DFT results

formula	space group	lab value	theory	result
orthorhombic Sc2Se2Te	Immm	-	PET-OMAD-S+D3(BJ) (machine-learned potential)	shear modulus (Hill average) 36.54 GPa; Young's modulus (Hill average) 87.74 GPa; Poisson's ratio (Hill average) 0.201; longitudinal speed of sound in a polycrystal 4.354 km/s; transverse speed of sound in a polycrystal 2.665 km/s; elastic Debye temperature 302.7 K
RuIr7	Fm-3m	-	PET-OMat-S (machine-learned potential)	shear modulus (Hill average) 215.8 GPa; Young's modulus (Hill average) 531.2 GPa; elastic constant C11 551.2 GPa; elastic constant C12 218.2 GPa; elastic constant C44 256.6 GPa; Poisson's ratio (Hill average) 0.231
cubic Pt7Al	Fm-3m	-	PBEsol	shear modulus (Hill average) 77.69 GPa; Young's modulus (Hill average) 212.7 GPa; elastic constant C11 352.9 GPa; elastic constant C12 229.6 GPa; elastic constant C44 90.64 GPa; Poisson's ratio (Hill average) 0.369
hexagonal Zr3Rh2In3	P-62m	-	PET-OMAD-S (machine-learned potential)	shear modulus (Hill average) 58.60 GPa; Young's modulus (Hill average) 151.4 GPa; elastic constant C11 201.4 GPa; elastic constant C12 89.67 GPa; elastic constant C13 88.97 GPa; elastic constant C33 159.2 GPa
hexagonal AgGeSb	P63mc	-	MACE-MPA-0 (machine-learned potential)	shear modulus (Hill average) 8.00 GPa; Young's modulus (Hill average) 22.62 GPa; elastic constant C11 52.39 GPa; elastic constant C12 36.23 GPa; elastic constant C13 41.69 GPa; elastic constant C33 49.98 GPa
monoclinic VWGe4	C2/m	-	PET-OMAD-S (machine-learned potential)	shear modulus (Hill average) 121.4 GPa; Young's modulus (Hill average) 291.4 GPa; Poisson's ratio (Hill average) 0.200; longitudinal speed of sound in a polycrystal 5.699 km/s; transverse speed of sound in a polycrystal 3.491 km/s; elastic Debye temperature 469.5 K
AlP	Cmc21	-	PBEsol	shear modulus (Hill average) 44.31 GPa; Young's modulus (Hill average) 113.6 GPa; highest zone-centre vibration of the computed cell 434.2 cm⁻¹; Poisson's ratio (Hill average) 0.282; longitudinal speed of sound in a polycrystal 7.872 km/s; transverse speed of sound in a polycrystal 4.338 km/s
monoclinic ordered Mg0.5Zn0.5GeO3	C2/c	-	MACE-MPA-0 (machine-learned potential)	shear modulus (Hill average) 40.11 GPa; Young's modulus (Hill average) 100.5 GPa; highest zone-centre vibration of the computed cell 795.1 cm⁻¹; energy of mixing from MgGeO3 and ZnGeO3 in the C2/c structure -3.046 meV/atom; Poisson's ratio (Hill average) 0.253; longitudinal speed of sound in a polycrystal 5.159 km/s
rhombohedral ordered CdS0.25Se0.5Te0.25	R3m	-	Stillinger-Weber (force field)	shear modulus (Hill average) 28.30 GPa; Young's modulus (Hill average) 71.61 GPa; elastic constant C11 88.59 GPa; elastic constant C12 31.55 GPa; elastic constant C13 30.04 GPa; elastic constant C33 97.91 GPa
rhombohedral In7As3Sb4	R3m	-	PET-MAD-S 1.6+D3(BJ) (machine-learned potential)	shear modulus (Hill average) 22.28 GPa; Young's modulus (Hill average) 58.09 GPa; elastic constant C11 83.55 GPa; elastic constant C12 34.26 GPa; elastic constant C13 29.37 GPa; elastic constant C33 91.31 GPa
orthorhombic ordered Mn3GaSn0.5Si1.5	Cmmm	-	MACE-MPA-0 (machine-learned potential)	shear modulus (Hill average) 52.44 GPa; Young's modulus (Hill average) 135.3 GPa; highest zone-centre vibration of the computed cell 286.7 cm⁻¹; energy of mixing from Mn2GaSi and Mn2SnSi in the P4/mmm structure 4.394 meV/atom; Poisson's ratio (Hill average) 0.290; longitudinal speed of sound in a polycrystal 5.005 km/s
rhombohedral Zn2CdTeO6	R3	-	SevenNet-l3i5+D3(BJ) (machine-learned potential)	shear modulus (Hill average) 41.03 GPa; Young's modulus (Hill average) 112.3 GPa; elastic constant C11 230.0 GPa; elastic constant C12 138.1 GPa; elastic constant C13 93.65 GPa; elastic constant C33 188.5 GPa
tetragonal ordered ZrSiSe0.5S0.5	P4mm	-	PBEsol	shear modulus (Hill average) 77.07 GPa; Young's modulus (Hill average) 190.0 GPa; highest zone-centre vibration of the computed cell 403.6 cm⁻¹; Poisson's ratio (Hill average) 0.233; longitudinal speed of sound in a polycrystal 6.301 km/s; transverse speed of sound in a polycrystal 3.720 km/s
rhombohedral ordered In0.5Al0.5P0.5As0.5	R3m	-	PET-OMAD-S (machine-learned potential)	shear modulus (Hill average) 32.43 GPa; Young's modulus (Hill average) 83.44 GPa; elastic constant C11 116.6 GPa; elastic constant C12 44.05 GPa; elastic constant C13 34.73 GPa; elastic constant C33 125.9 GPa
rock-salt NaF	Fm-3m	shear modulus = 31 GPa (polycrystal, 298 K), Young's modulus = 76 GPa, C11 = 97 GPa (cubic, single crystal, 298 K), C12 = 23.8 GPa (NaCl type, single crystal, 300 K, adiabatic), C44 = 27.94 GPa (300 K)	PBEsol	shear modulus (Hill average) 31.49 GPa; Young's modulus (Hill average) 77.74 GPa; elastic constant C11 102.8 GPa; elastic constant C12 21.77 GPa; elastic constant C44 26.59 GPa
tetragonal VCuAl	I4mm	-	PET-OMAD-S (machine-learned potential)	shear modulus (Hill average) 72.18 GPa; Young's modulus (Hill average) 186.6 GPa; elastic constant C11 240.9 GPa; elastic constant C12 77.85 GPa; elastic constant C13 132.3 GPa; elastic constant C33 183.9 GPa